DFT results

Within r2SCAN+rVV10, HfN₃TiZr in P3m1 (remark: doubtful: it includes the strain energy of another functional's geometry) is found to have a ΔH_f of -2.04 eV atom⁻¹.